Simulation summary

According to r2SCAN+U, BaPt(BO3)2 (R-3, #148) (without spin polarization) has a calculated density of 5.97 g/cm3.
At the r²SCAN level, Cs2La2Ti3O10 (I4/mmm, #139) shows a calculated density of 5.67 g/cm3, an energy above the convex hull of competing phases of 3 meV/atom and a cohesive energy Ec of 6.32 eV per atom.
According to GGA-PBE, VMo2N2 (I4/mmm, #139) has a ΔEf of -0.41 eV per atom.
According to r2SCANh, ZnAlAsTe (Cm, #8) has a calculated electronic band gap of 2.33 eV.
At the r²SCAN level, parkerite-type Ni3Bi2Se2 shows a ΔEf of -0.23 eV per atom.
At the HSE level, SrMgCu2P2 (P63/mmc, #194) shows a net magnetization of 0.00 μB/atom.
According to HSE, Th2HfPt3Sn3 (Imm2, #44) has a calculated direct band gap of 1.18 eV.
According to r²SCAN, CdCoS2 (P3m1, #156) has a net magnetization of 0.00 μB/atom.